Fe3Te4 (R-3) was studied in r²SCAN, where its net magnetic moment μ equals 1.03 μB/atom. Within r²SCAN, Ag2BeSiO4 (Pca21) is found to have a net magnetic moment μ of 0.00 μB/atom. Zr4GaN2 (P63/mmc) was studied in r²SCAN (remark: the magnetic order is undecided), where its net magnetic moment μ equals 0.08 μB/atom. LiCaGaF6 (P-31c) was studied in HSE, where its net magnetic moment μ equals 0.00 μB/atom. Within r²SCAN, Sc3IrAl3Si2 (P-62m) is found to have a net magnetic moment μ of 0.00 μB/atom. ZrBeB (P-6m2) was studied in r²SCAN, where its net magnetic moment μ equals 0.00 μB/atom. Within r²SCAN, ScMg12 (I4/mmm) is found to have a net magnetic moment μ of 0.00 μB/atom. GeSiS4 (I222) was studied in HSE, where its net magnetic moment μ equals 0.00 μB/atom. Fe2Pd6Cu (Fmmm) was studied in r²SCAN, where its net magnetic moment μ equals 0.96 μB/atom. Li2TlBr5 (Cm) was studied in r2SCAN+rVV10, where its net magnetic moment μ equals 0.00 μB/atom. Within r²SCAN, CsBi2CuS4 (Cmc21) is found to have a net magnetic moment μ of 0.00 μB/atom. Sr2GaSnN (P21/m) was studied in r²SCAN, where its net magnetic moment μ equals 0.00 μB/atom. beta′-molybdenum trioxide was studied in r²SCAN, where its net magnetic moment μ equals 0.00 μB/atom. Within r2SCAN+rVV10, Ti2V2C3 (R-3m) is found to have a net magnetic moment μ of 0.00 μB/atom. Within r²SCAN, Sm11Mg9Ni4 (Cmmm) (remark: 4f moments left out; the magnetic order is undecided) is found to have a net magnetic moment μ of 0.00 μB/atom. Within r2SCAN+rVV10, orthorhombic perovskite neodymium scandate (remark: 4f moments left out) is found to have a net magnetic moment μ of 0.00 μB/atom.